r²SCAN+rVV10 gives a Ga atom (in C2H6Ga; bonded to 2 C, and to 4 Mo of the surface) of the adsorbed product of the step GaMe3 → GaMe2* + Me* on bare Mo(110) (coverage 0.89 per nm²) (remark: the product may have lower forms) a shortest bond length Ga-C of 1.97 Å, a longest bond length Ga-C of 2.05 Å, a shortest bond length Ga-Mo (to the surface) of 2.61 Å, a longest bond length Ga-Mo (to the surface) of 3.13 Å and a height above the adsorbate-free surface's top heavy atom of 2.1 Å.

r²SCAN+rVV10 gives a Ga atom (in C2H6Ga; bonded to 2 C, and to O of the surface) of reacted GaMe3 (split into C2H6Ga (on O) and CH3 (on Si)) on amorphous SiO<sub>2</sub> bearing 4.1 silicon-bound CH<sub>3</sub> groups per square nanometer (coverage 0.69 per nm²) (remark: one small patch, and a learned potential made the glass; other products may be lower) a shortest bond length Ga-C of 1.94 Å, a longest bond length Ga-C of 1.95 Å, a bond length Ga-O (to the surface) of 1.81 Å and a height above the adsorbate-free surface's top heavy atom of 1.1 Å.